DFT results

PBEsol gives the (110) facet of titanium tungsten silicide TiWSi4 (F222) (d_slab = 4.0 Å) a ⟨dNN⟩ of 2.542 Å, a z_max − z_min of the slab's atomic positions of 2.326 Å and a smallest interatomic separation of 2.494 Å.
PBEsol predicts that GaAlP2 (P3m1) has a cell length a of 3.846 Å and a lattice constant c of 19.00 Å.
PBE gives Cd_Al in GaAlYLaO6 (R3) (1 in every 4 substituted) a cell length a of 5.533 Å, a lattice constant c of 13.51 Å, an avg. dopant–NN distance (6 neighbors) of 2.199 Å and a change in cell volume per atom of 5.071 %.
rSCAN gives V_Ga^{0} in GaAl2P2As (P3m1) (24-atom supercell, elemental reference states) (remark: doubtful: it includes the strain energy of another functional's geometry) a ΔEf of 4.07 eV.